CdCaK2Sb2 (P-4m2) was studied in r²SCAN+rVV10, where its Vzz at the K nucleus equals -0.55 ×10²¹ V/m², its potassium electric field gradient (EFG) asymmetry parameter equals 0.36, its absolute value of eQV_zz/h at the potassium nucleus equals 0.805 MHz, its highest zero-field quadrupole resonance frequency of the K nuclei equals 0.411 MHz, its Vzz at the Ca nucleus equals -0.114 ×10²¹ V/m² and its calcium electric field gradient (EFG) asymmetry parameter equals 0.00. AlVAsO (P4/nmm) was studied in r2SCAN meta-GGA, where its logarithmic derivative of the magnetic moment with respect to volume equals 2.87 and its bulk modulus of elasticity equals 106 GPa. Fe2P-type Mn2P (P-62m) was studied in r2SCAN meta-GGA, where its unscreened Drude plasma frequency ħω_p equals 2.55 eV, its lowest bulk plasmon energy equals 21.24 eV, its percentage of solar radiation absorbed by an opaque slab equals 45 %, its T_vis of a 10 nm film equals 25 % and its average interband contribution to Im(ε) in the 800–2500 nm range equals 37. Within r2SCAN meta-GGA, Ag2Mg7La3 (R-3m) is found to have a mean net atomic charge of La from Bader analysis of 0.92 e, a mean net atomic charge of Mg from Bader analysis of 0.41 e and a mean net atomic charge of Ag from Bader analysis of -2.83 e. Within r²SCAN+rVV10, ReTl2Cl5F (I4mm) is found to have an atomic volume of 24.8 Å3/atom. Within r²SCAN shifted to the HSE06 gap, HgHF3 (P21/c) is found to have a direct-transition absorption onset at α = 1 × 10⁴ cm⁻¹ of 4.32 eV, a calculated absorption onset relative to the band gap of 0.77 eV, a direct-transition absorption onset at α = 10 × 10⁴ cm⁻¹ of 5.41 eV, an α at 589 nm (direct transitions only) of 0.00 per μm and a limiting efficiency of a 0.5-micrometre-thick solar cell based on the direct absorption spectrum of 0.1 %. SnNiF4 (P-1) was studied in HSE06 hybrid DFT, where its calculated smallest direct band-gap energy Eg,dir equals 4.35 eV and its calculated SOC-corrected band gap equals 4.27 eV. Within r2SCAN meta-GGA, alpha-magnesium diphosphate is found to have a hole effective mass along the b axis of 2.3 m_0, a mh at 14° to [001] of 3.0 m_0 and a hole effective mass at 14° from the normal to the bc plane of 17 m_0.